First-principles data

Compound  Space group  System  Theory  Remark  Hole mass (harmonic mean over directions) [m_e]
C₂₂H₁₀Cl₄N₂  P-1  under an applied pressure of 4 GPa  r2SCAN+D3(BJ)  doubtful  1.394
Pb2NiF6  P-3m1  on the lattice of Ba2NiF6  PBEsol+U  doubtful  5.234
ordered CdHf₀.₅Ti₀.₅O₃  R3  +3% strain applied along the [0001] axis  HSE06 hybrid DFT  doubtful  1.658
ordered MgSe₀.₁₂₅Te₀.₈₇₅  Fmm2  -  r2SCAN+D3(BJ)  -  0.767